a-Si3N4 with an areal density of 4.3 per nm² for NH2 and 4.3 per nm² for NH, tetrakis(dimethylamido)hafnium adsorbed on a full inhibitor layer of dichlorodimethylsilane (bound by SiMe2Cl2 + H* → SiC2H6Cl* + HCl; 2.6 per nm²), 1.16 nm² cell by transition-state theory on r2SCAN+rVV10 (remark: not checked against measurements; one patch of a glass that a learned potential made; the slab has a lower form; with estimated vibrations) -> Arrhenius activation energy of molecular desorption (250 °C) 0.65 eV, log10 of the prefactor of molecular desorption in s⁻¹ (250 °C) 19.1, log10 of the rate constant of molecular desorption in s⁻¹ (150 °C) 11.3, log10 of the rate constant of molecular desorption in s⁻¹ (250 °C) 12.8
cubic BN (F-43m), in shear on (111) along [-1-12], other stresses relaxed by DFT (PBEsol) -> true shear stress (at 21% shear strain) 79.7 GPa, true shear stress (at 24.5% shear strain) 89.6 GPa, true shear stress (at 25.8% shear strain) 91.6 GPa, true shear stress (at 26.2% shear strain) 91.8 GPa, true shear stress (at 27.1% shear strain) 89.3 GPa
Sn-doped rutile TiO2 (3 Sn replacing Ti in 8 formula units), one quasi-random cell, stress-free, space group Imm2, the ideal rutile cell's axes a ≤ b, single domain at 0 K and fixed strain by DFT (LDA) (remark: the same calculation in r2SCAN+rVV10 missed its lab check; functionals give different space groups; the cell is polar, so this may be a frozen ferroelectric's response; undoped rutile TiO2 comes out much too soft) -> lowest principal static permittivity 45.1, middle principal static permittivity 50.7, highest principal static permittivity 63.5
cubic Mg4Rh7As6 (magnesium rhodium arsenide) (Im-3m), r2SCAN structure by HSE06 + Boltzmann transport with a constant mean free path (remark: the same calculation in r2SCAN missed its lab check) -> apparent carrier density from the size of the mean Hall coefficient at 295 K 0.737 ×10²² cm⁻³, Hall mobility at 295 K per nm of mean free path 2.82 cm²/(V s)
amorphous In-Ga-Zn-O (In:Ga:Zn = 5:1:3), metal with a share of the trapped electrons at interstitial H (charge -1; with two electrons trapped on metals) by LAK on r2SCAN geometries (remark: such values missed their lab check, which had only other elements; a learned potential made the glass; most sites may ionize in a larger cell; some sites aren't minima in HSE06; most sites include a lasting rearrangement of the glass; most sites are probably less stable than at charge +1) -> size of the quadrupole coupling C_Q of ¹¹⁵In (mean over 21 sites where that is In) 248 MHz, size of the quadrupole coupling C_Q of ¹¹⁵In (lowest of 21 sites where that is In) 125 MHz, size of the quadrupole coupling C_Q of ¹¹⁵In (highest of 21 sites where that is In) 433 MHz, scatter (1σ) of the size of the quadrupole coupling C_Q of ¹¹⁵In (over 21 sites where that is In) 75 MHz, size of the quadrupole coupling C_Q of ¹¹⁵In (mean over the 4 sites where it's bonded to 3 O) 330 MHz, size of the quadrupole coupling C_Q of ¹¹⁵In (mean over the 12 sites where it's bonded to 4 O) 236 MHz
the gas-phase reaction Ru(C2H5)Cp(CO) + Si(OH)2(OSiH3)2 → RuH(OSi(OH)(OSiH3)2)(C2H5)Cp(CO), second reactant: a molecular model of a geminal silanol; surface modeled: silica by PBE0-D3(BJ)//ωB97X-D3(BJ) (remark: not checked against measurements; a species has a lower, rearranged form) -> reaction enthalpy at 298 K 23.6 kJ/mol
amorphous In-Ga-Zn oxide (In:Ga:Zn = 4:2:3), O atom (bonded to 1 In and 2 Ga at 1.83 to 2.15 Å), defect-free, quenched sample 1 by DFT (r2SCAN) (remark: such values missed their lab check; a learned potential made the glass) -> quadrupole coupling C_Q of ¹⁷O -2.95 MHz, field-gradient asymmetry η 0.85
Ru–Hg pair (neutral atoms, isolated), lowest electronic state found, spin-unrestricted by scalar-relativistic ωB97M-V (remark: unlike r2SCAN's) -> net number of unpaired spins (1.4 Å apart) 0.00, net number of unpaired spins (1.5 Å apart) 0.00, net number of unpaired spins (1.6 Å apart) 0.00, net number of unpaired spins (2.2 Å apart) 2, net number of unpaired spins (2.4 Å apart) 2